{"formula": "Pb2 S1 Te4 Zn3", "sg": "R3m", "xc": "MS2", "remark": "doubtful: it includes the strain energy of another functional's geometry", "formation energy [eV atom⁻¹]": -0.3}
{"formula": "Pt2Cu2Zn", "sg": "R-3m", "xc": "PET-OMat-S (machine-learned potential)", "formation energy [eV atom⁻¹]": -0.1}
{"formula": "SrMg2Hg2", "sg": "I4/mmm", "xc": "HSE06", "V/N [Å3/atom]": 27}
{"formula": "S1 Sn5 Te4", "sg": "R-3m", "case": "P = 4 GPa", "xc": "r²SCAN", "V/N [Å3/atom]": 28}
{"formula": "AgBC4PN3", "sg": "R3m", "xc": "vdW-DF3-opt1", "remark": "doubtful", "direction-averaged hole mass mh (harmonic mean) [m_e]": 2.385}
{"formula": "Ba2 F1 Li1 O2", "sg": "R-3m", "xc": "TASK", "theoretical energy gap [eV]": 5.2}
{"formula": "Hf1 In2 Rh4 Si1", "sg": "P4/mmm", "case": "(001) biaxial strain, ε = +1%", "xc": "r2SCAN+SOC", "electronic DOS in a window of about ±0.2 eV centered on the Fermi energy [states/eV per atom]": 0.497, "energy relative to the unstrained structure [meV per atom]": 1.794, "mean in-plane stress σ∥ (positive = tensile) [GPa]": 1.786}
{"formula": "Mo2 S2 Se4 W1", "sg": "P3m1", "xc": "r²SCAN", "theoretical minimum direct band gap [eV]": 1.028}
{"formula": "Al7 As6 P2 Sb1", "sg": "Pm", "xc": "PBEsol", "formation energy [eV atom⁻¹]": -0.3}
{"formula": "Cr1 Ni1", "sg": "P4/mmm", "case": "lattice fixed to that of CrPt", "xc": "SCAN", "theoretical energy gap [eV]": 0.0}
{"formula": "S2 Se1 Te1 Zn4", "sg": "P4/mmm", "xc": "SevenNet-0 (machine-learned potential)", "V/N [Å3/atom]": 19}
{"formula": "Al1 La1 O6 Sc1 Y1", "sg": "R3", "case": "ε = -1.5% along [11-20], all other strain components zero", "xc": "r2SCAN+rVV10", "remark": "doubtful", "direction-averaged hole mass mh (harmonic mean) [m_e]": 1.826}
{"formula": "Nb2 Pb1 Sn3", "sg": "Fdd2", "xc": "HSE06", "V/N [Å3/atom]": 23}
{"formula": "Nb2Co3Cu", "sg": "R-3m", "xc": "PBEsol", "theoretical energy gap [eV]": 0.0}
{"formula": "Ba1 Lu2 O4", "sg": "Fd-3m", "xc": "MACE-MPA-0 (machine-learned potential)", "polycrystalline shear modulus in the Voigt-Reuss-Hill approximation [GPa]": 33.04, "aggregate Young's modulus Y (VRH) [GPa]": 89.75, "elastic stiffness c11 [GPa]": 132.0, "elastic stiffness c12 [GPa]": 92.05, "elastic stiffness c44 [GPa]": 46.33, "Poisson's ratio (Voigt–Reuss–Hill average)": 0.358}
{"formula": "neptunium(III) chloride", "sg": "P63/m", "xc": "PBEsol+SOC", "maximum local spin moment [μ_B]": 3.615, "largest single-atom μ_orb (magnitude) [μ_B]": 4.606}